1. tetragonal TlCd2AgS4 [I-42m, no. 121], substitutional tellurium impurity at the sulfur site, 1 in every 16 substituted: r²SCAN a-axis lattice constant 5.962 angstrom, lattice parameter c 11.73 angstrom, mean distance between the dopant and its 4 nearest neighbours 2.794 angstrom, per-atom volume change ΔV/V0 2.015 %
2. monoclinic Bi2FeF8 [C2/m, no. 12]: r²SCAN a-axis lattice constant 9.887 angstrom, length of lattice vector b 7.317 angstrom, lattice parameter c 4.680 angstrom
3. tetragonal Sn2Ru [I4/mcm, no. 140], substitutional yttrium impurity at the ruthenium site, 1 in every 8 substituted: r²SCAN a-axis lattice constant 6.514 angstrom, lattice parameter c 5.827 angstrom, mean distance between the dopant and its 10 nearest neighbours 3.014 angstrom, per-atom volume change ΔV/V0 5.257 %
4. monoclinic YCaBa2Te4 [P2/m, no. 10], substitutional lanthanum impurity at the yttrium site, 1 in every 4 substituted: r²SCAN a-axis lattice constant 8.101 angstrom, length of lattice vector b 4.666 angstrom, lattice parameter c 8.255 angstrom, mean distance between the dopant and its 6 nearest neighbours 3.262 angstrom, per-atom volume change ΔV/V0 1.196 %